Calculated properties

TiNbC2 in P4/mmm by MACE-MPA-0 (machine-learned potential) -> Debye temperature from elastic constants 831.4 K
Zr2NbSiN2 in Cm by PBEsol -> volume per atom 15.1 Å³ per atom
TaMoTe4 in P-6m2 by rev-vdW-DF2 (remark: doubtful: the average over energy may be far from the value at the Fermi level itself, and can even change the other way) -> electronic DOS in a window of about ±0.4 eV centered on the Fermi energy 0.445 states/eV per atom
CrTiCN in P4/mmm by MACE-MPA-0 (machine-learned potential) (remark: not the ground state) -> heat of formation -0.70 eV atom⁻¹